Calculated properties

gaseous Hf(NMe2)2(OiPr), name: bis(dimethylamido)(isopropoxo)hafnium | r²SCAN-D4//ωB97X-D3(BJ) (remark: not checked against measurements) | vertical ionization energy: 5.73 eV | adiabatic ionization energy: 5.40 eV | vertical electron affinity: 0.05 eV | adiabatic electron affinity: 0.08 eV | anion vertical detachment energy: 0.28 eV
clean Ru(0001), Hf atom (in C6H18HfN3; bonded to 3 N, and to 3 Ru of the surface) of the adsorbed product of the step Hf(NMe2)4 → Hf(NMe2)3* + NMe2*, adsorbate coverage of 0.99 per nm² | r²SCAN ΔSCF on r²SCAN+rVV10 geometries (remark: not checked against measurements; the product may have lower forms; less sure for a transition metal in a compound) | core-level Hf 4f7/2 binding-energy shift (relative to Hf bonded to 4 N in gaseous Hf(NMe2)4, after adding the adsorbate-free surface's work function): -0.26 eV | initial-state part of the Hf 4f7/2 shift (relative to Hf bonded to 4 N in gaseous Hf(NMe2)4, after adding the adsorbate-free surface's work function): 2.21 eV | final-state (screening) part of the Hf 4f7/2 shift (relative to Hf bonded to 4 N in gaseous Hf(NMe2)4, after adding the adsorbate-free surface's work function): -2.47 eV
adsorbed HCHO on amorphous HfO2 at an OH coverage of 6.7 groups per nm², undissociated, 0.84 molecules/nm² | r²SCAN+rVV10 (remark: one small patch, and a learned potential made the glass; at best metastable, as a reacted form is lower in r2SCAN+rVV10; a bond of the surface opens) | net Bader charge on the adsorbate: -0.16 e | vacuum level shift on adsorption: -0.38 eV
CO bound to hydroxylated α-Al2O3(0001), areal density of bridging OH 15.3/nm², undissociated, 0.73 molecules/nm² | r²SCAN+rVV10 | net Bader charge on the adsorbate: -0.02 e | vacuum level shift on adsorption: 0.06 eV
CO surface species on a TaSi2(10-12) slab with silicon termination | rev-vdW-DF2 | zero-point energy change on adsorption: 0.07 eV | net Bader charge on the adsorbate: -0.38 e | work function change on adsorption (one adsorbate per 1.53 nm²): 0.05 eV | highest harmonic wavenumber of the adsorbate: 1947 cm-1
amorphous InGaZnO4 (cooled at 3 K/ps), Ga atom (bonded to 4 O; to 5 O without the defect; 3.67 Å from the defect) at interstitial H (charge -1; as a hydroxyl; nearest metals Ga at 2.4 Å, In at 2.5 Å, Zn at 2.6 Å, In at 2.6 Å and Ga at 3.5 Å) | HSE06 on r²SCAN geometries (remark: such values missed their lab check; a learned potential made the glass; metals trap two of the electrons, and in HSE06 such forms are almost never as stable as charge +1; includes a lasting rearrangement of the glass) | quadrupole coupling C_Q of ⁷¹Ga: 22.6 MHz
pair of neutral Sr and Mo atoms in vacuum, lowest electronic state found, relative to the separated-atom limit | scalar-relativistic r²SCAN (remark: not checked against measurements; the basis may hold a barely bound electron too tightly) | interaction energy (0.35 Å apart): 6578.8 eV
pair of neutral N and Sc atoms in vacuum, lowest electronic state found, relative to the separated-atom limit | scalar-relativistic CCSD(T) (remark: not checked against measurements; the basis may hold a barely bound electron too tightly) | interaction energy (0.5 Å apart): 388.0 eV
zinc-blende aluminium arsenide, substitutional H on the As site, neutral charge state, relaxed off-site H, interstitial-vacancy-like configuration | HSE06 (partly with r²SCAN force constants) + T-matrix and Boltzmann transport (remark: the same calculation in r2SCAN missed its lab check) | lattice thermal conductivity at 300 K (1e17 defects/cm³): 99.5 W/(m K) | lattice thermal conductivity at 300 K (1e18 defects/cm³): 94.8 W/(m K) | lattice thermal conductivity at 300 K (1e19 defects/cm³): 68.6 W/(m K) | lattice thermal conductivity at 300 K (1e20 defects/cm³): 27.8 W/(m K) | lattice thermal conductivity at 300 K (1e21 defects/cm³): 9.08 W/(m K)
clean C54-TiSi2(001) surface, tetrakis(dimethylamido)hafnium adsorbed on a full inhibitor layer of pyridine (bound by pyridine → C5H4N* + H*; 3.8 per nm²), simulation cell cross-section 1.57 nm² | transition-state theory on optB88-vdW//r²SCAN+rVV10 (remark: not checked against measurements; the slab has a lower form; with estimated vibrations) | Arrhenius activation energy of molecular desorption (250 °C): 0.81 eV | log10 of the rate constant of molecular desorption in s⁻¹ (150 °C): 9.4 | log10 of the rate constant of molecular desorption in s⁻¹ (250 °C): 11.3 | log10 of the rate constant of molecular desorption in s⁻¹ (350 °C): 12.5
In2O3 in the Ia-3 structure with 2.08% substitution of O by F (9.5×10²⁰ cm⁻³), neutral dopants in a periodic supercell, undoped r2SCAN lattice parameters, without SOC | TASK on r²SCAN geometries (remark: not checked against measurements) | Fermi level above the conduction band edge (undoped host with as many electrons in jellium): 1.119 eV
TaF5* → TaF4* + F* on the N-terminated ε-TaN(10-11) surface | rev-vdW-DF2 (remark: this method missed its lab check; no saddle was found on the path) | energy of the proposed path's top above the adsorbed reactant: 0.11 eV | energy of the proposed path's top relative to the gas-phase reactant: -3.23 eV
TiN(111) with a full monolayer of O at the next-layer N lattice sites and 1/3 ML H bonded to O, reaction RuCp2 → C10H9Ru* + H* (by C-H scission; RuCp2 = bis(cyclopentadienyl)ruthenium), lateral cell area 0.93 nm², under 10 Pa of gas | transition-state theory on r²SCAN+rVV10 (remark: this method missed its lab check on sticking probabilities; a structure isn't fully relaxed; the product can fall back, so it assumes a further step that takes 1 s; with estimated vibrations) | log10 of the net rate per site in s⁻¹, ignoring competing reactions (150 °C): -32.1 | log10 of the net rate per site in s⁻¹, ignoring competing reactions (250 °C): -25.9 | log10 of the net rate per site in s⁻¹, ignoring competing reactions (350 °C): -22.1 | log10 of the net rate per site in s⁻¹, ignoring competing reactions (450 °C): -20.6
zinc-blende boron monophosphide in F-43m, cubic, interstitial Si, neutral, defect concentration 1 × 10²⁰ cm⁻³ | r²SCAN + T-matrix and Boltzmann transport (remark: this method missed its lab check) | lattice thermal conductivity at 300 K (with only the defect's force-constant change, as if it had no mass): 185 W/(m K)
otherwise hydrogen-terminated Si(001) 2x1 surface, reaction GeH3* + H* → GeH2* + H2(g) (elimination from an adsorbed fragment; the group's H leaves with the other site's H) at neighbouring atoms of two dimers in one row (Si-GeH3 and Si-H), periodic surface cell, 2.36 nm² | rev-vdW-DF2//r²SCAN+rVV10 (remark: not checked against measurements) | reaction energy (to the separated products): 0.97 eV | reaction energy (to the adsorbed products, before desorption): 0.90 eV | desorption energy of the gaseous product: 0.06 eV
single substitutional Ge impurity in the surface plane of Ir(100) | rev-vdW-DF2 (remark: the real surface reconstructs, unlike this one) | height of Ge above the clean surface's top atoms: 0.24 Å | displacement of Ge from the lattice site: 0.24 Å | distance from Ge to the nearest Ir: 2.77 Å | Bader charge of Ge: 0.45 e | largest displacement of a host atom: 0.03 Å
gaseous PbS2, name: lead disulfide | ωB97X-D3(BJ) | zero-point energy: 0.071 eV
the aqueous oxidation of the Ge-H bond of GeH(GeH3)2-H (a cluster model of germanium) by HO2⁻, 4 further explicit waters, etchant at 1 mol/L, one-step oxidation | r²SCAN-D4/SMD//B3LYP-D4 (remark: this method missed its lab check; B3LYP-D4 and ωB97M-V disagree, so the saddle may be misplaced; ωB97M-V's barriers for Ge and SiGe are far above those from measured etch rates) | Gibbs energy barrier at 25 °C (largest rise from the reactants or any minimum reached first): 71.8 kJ/mol | log10 of the Eyring rate per bond in s⁻¹ (25 °C, 1 mol/L of etchant): 0.2
Sb-doped SiGe (F-43m, 7.3×10²⁰ cm⁻³, 3.12% of Si sites substituted), ordered alloy, neutral dopants in a periodic supercell, undoped r2SCAN lattice parameters, without SOC | TASK on r²SCAN geometries (remark: not checked against measurements) | dopant scattering potential for electrons (rms matrix element times cell volume, between states 0.57 Å⁻¹ apart and 0.04 eV from the band edge): 12 eV Å³
gas-phase dissociative electron attachment e⁻ + Si(NMe2)2(OEt) → Si(NMe2)(OEt) + NMe2⁻ | B2GP-PLYP-D3(BJ)//ωB97X-D3(BJ) (remark: not checked against measurements) | thermochemical threshold energy at 0 K: 1.43 eV
first intermediate in the aqueous cleavage of the Si-N bond of SiF3-NHSiH3 (a cluster model of silicon nitride) by OH⁻ with N(CH3)4⁺, 3 further explicit waters, etchant at 1 mol/L, its parts already together, associative path; at this point: adduct | ωB97M-V/SMD//B3LYP-D4 | Si-N Wiberg bond order (bond to the leaving group): 0.74 | intrinsic atomic orbital charge on the central Si: 1.95 e | intrinsic atomic orbital charge on the leaving N: -1.19 e | Si-O Wiberg bond order (new bond): 0.69
amorphous indium gallium zinc oxide with an atomic ratio of In:Ga:Zn = 1:2:1, Ga atom (bonded to 4 O; 3.41 Å from the defect) at an O vacancy holding one H (charge +1; as H on metal; the missing O was bonded to 1 In and 2 Ga; nearest metals Ga at 1.8 Å, In at 1.9 Å, Ga at 2.2 Å, Ga at 3.6 Å and Ga at 3.7 Å) | DFT (r2SCAN) (remark: not checked against measurements; a learned potential made the glass; includes a lasting rearrangement of the glass; without the cell's charged background, about 0.2 eV higher per unit of positive charge; with the core hole its sign may differ) | initial-state Ga 1s binding-energy shift (relative to its element's mean in the defect-free film): -0.26 eV | initial-state Ga 1s binding-energy shift (relative to the same atom without the defect): -0.13 eV
gaseous BaCl2, name: barium dichloride | binary-encounter-Bethe (BEB) theory on Hartree-Fock orbitals with an ωB97M-V threshold (remark: not checked against measurements; too low, as an outer core shell is left out) | total electron-impact ionization cross section at 100 eV: 10.8 Å² | total electron-impact ionization cross section at 200 eV: 7.88 Å² | total electron-impact ionization cross section at 500 eV: 4.34 Å² | total electron-impact ionization cross section at 1000 eV: 2.56 Å²
transition state of the gas-phase ligand exchange Ga(CH3)3 + SiH3N(CH3)2 → Ga(N(CH3)2)(CH3)2 + SiH3CH3, reaction path with spin multiplicity 1 | ωB97X-D3(BJ) | Si-C distance (forming bond): 2.14 Å | Si-C Mayer bond order (forming bond): 0.71
amorphous indium gallium zinc oxide with an atomic ratio of In:Ga:Zn = 5:1:6, Zn atom (bonded to 4 O and 1 H; to 5 O without the defect; 1.96 Å from the defect) at an O vacancy holding one H (charge +1; as H on metal; the missing O was bonded to 1 In, 1 Ga and 2 Zn; nearest metals Ga at 1.8 Å, Zn at 2.0 Å, In at 2.1 Å, Zn at 2.7 Å and Zn at 3.0 Å) | DFT (r2SCAN) (remark: not checked against measurements; a learned potential made the glass; without the cell's charged background, about 0.2 eV higher per unit of positive charge; with the core hole its sign may differ) | initial-state Zn 1s binding-energy shift (relative to its element's mean in the defect-free film): 0.64 eV | initial-state Zn 1s binding-energy shift (relative to the same atom without the defect): 0.63 eV
clean Rh(111), reacted ZnMe2 (split into CH3Zn (on Rh) and CH3 (on Rh)), adsorbate coverage of 1.01 per nm² | r²SCAN on r²SCAN+rVV10 geometries (remark: other products may be lower) | work function with the adsorbate: 4.86 eV
InMe3 adsorbed on Ge(100)-(2×1), with one OH and one H on each dimer, and every OH on the same side of the row, undissociated, 0.78 molecules/nm² | r²SCAN+rVV10 (remark: at best metastable, as a reacted form is lower in r2SCAN+rVV10) | net Bader charge on the adsorbate: -0.04 e | vacuum level shift on adsorption: 0.26 eV
rhombohedral barium titanium oxide, substitutional Cu on the Ba site | DD-RSH-CAM (remark: less sure for a partly filled d or f shell; this method missed its lab check) | transition level above valence band (+1/0): 1.10 eV | transition level below conduction band (+1/0): 4.20 eV | transition level above valence band (0/-1): 3.86 eV | transition level below conduction band (0/-1): 1.44 eV
the reaction HF* → F* + H* on Ni-terminated δ-Ni2Si(100) (axes b < a < c) | rev-vdW-DF2 (remark: this method missed its lab check) | activation barrier from the adsorbed reactant: 0.51 eV | energy of the transition state relative to the gas-phase reactant: 0.21 eV
elementary step BC* → C* + B* over the silicon-terminated (10-12) facet of NbSi2 | r²SCAN+rVV10//rev-vdW-DF2 (remark: not checked against measurements) | reaction energy (each species adsorbed separately): 0.51 eV
gas-phase dissociation Ir(C5Me5)(CO)2⁻ → Ir(CO)2 + C5Me5⁻ | ωB97M-V//ωB97X-D3(BJ) (remark: not checked against measurements; the ion is at best metastable; a dipole-bound anion wouldn't show in this basis) | dissociation energy at 0 K: 2.71 eV
Si-O bond-breaking reaction of the SiON model cluster Si(NH2)3-OSiH3 by acid hydrolysis with H3O⁺ as the aqueous etchant, associative pathway, 3 additional explicit waters, etchant concentration 1 mol/L | ωB97M-V/C-PCM//B3LYP-D4 (remark: this method missed its lab check) | Gibbs energy of the third intermediate relative to the separated reactants (adduct, 25 °C): -115.4 kJ/mol | Gibbs energy of the fourth transition state relative to the separated reactants (2 H transfers, 25 °C): -15.4 kJ/mol | Gibbs energy of the fourth intermediate relative to the separated reactants (adduct, 25 °C): -13.0 kJ/mol | Gibbs energy of the fifth transition state relative to the separated reactants (Si-O breaks, 25 °C): -9.1 kJ/mol | Gibbs energy of the product complex relative to the separated reactants (25 °C): -70.7 kJ/mol